First-principles data

crystal	symmetry	case	lab value	functional	remark	result
Mg5Rh4Au	P4/mmm	(101) surface, ending in MgRh over MgRh and MgAu	-	r²SCAN	-	electron work function 3.7 eV
YbOs₂Si₂	I4/mmm	-	-	r²SCAN	-	magnetic moment per atom 0.0 μB per atom
PbTe	Cmcm	-	PbTe (Fm-3m): formation enthalpy -70.7 kJ/mol (298 K)	r2SCAN+rVV10	-	E_f -0.4 eV atom⁻¹
Al2TeSe2	I41md	interstitial Te, in the growth that favours it most	-	r2SCAN+rVV10 with HSE06 band edges	-	E_form (EF at midgap) 1.14 eV
MnSc2SnO6	R3	(01-12) surface, ending in 2 O over Mn and, on the other side, ending in O over O and 2 Sc	-	r2SCAN+U	-	avg. surface energy γs 1.33 J m⁻²; occupied surface-state energy relative to the VBM 0.51 eV; lowest empty surface level below the bottom of the conduction band 0.90 eV; average isotropic surface stress (positive = tensile) 0.2 N/m
TiAs2O7	C2/c	Al on Ti's site	-	r2SCAN with HSE06 band edges	further charges may be stable	ZPL (e⁻ capture at q = 0) 3.35 eV; Franck-Condon shift dFC for capture of an electron by a center of charge 0 1.23 eV; average vibrational quantum for electron capture by a centre of charge 0 71 meV; lower bound on the Huang–Rhys factor S for electron capture in charge state 0 17.3; classical CC-diagram barrier to nonradiative electron trapping by a defect of charge 0 0.92 eV; peak emission energy Eem for electron capture at charge 0 (if radiative) 2.13 eV
SrV(BO₃)₂ (101̄) surface	P1̄	top layer O, then a half-occupied layer of Sr and B	-	r2SCAN+U	-	magnetic moment within the atomic spheres of the uppermost V atoms 0.79 μB
4H-SiC	P63mc	Pb on C's site, site 2b at 1/3 2/3 0.44	-	DD-RSH-CAM	-	(3+/2+) CTL above the VBM 0.44 eV; (3+/2+) CTL below the CBM 2.92 eV; (2+/1+) CTL above the VBM 0.78 eV; (2+/1+) CTL below the CBM 2.57 eV; (1+/0) CTL above the VBM 1.26 eV; (1+/0) CTL below the CBM 2.10 eV
PuBr2F	P63/mmc	-	-	HSE06	-	calculated monolayer bandgap Eg 3.30 eV
gamma-In₂Se₃ (101̄0) surface	P6₁	top layer Se, then a half-occupied layer of Se, 2 In, a half-occupied layer of Se and Se, from the bulk band edges	-	HSE06	-	ionisation energy 6.0 eV
NiScAlO₄	Imma	neutral V_O defect, Wyckoff position 8h (0, 0.0, 0.75), in the O-rich limit	-	r2SCAN+U	-	energy of formation 6.3 eV
Au₂O(SeO₃)₂	Pba2	-	-	r2SCAN+rVV10 with HSE06 band edges	only lower bounds	EC − EF at the n-type dopability limit -0.45 eV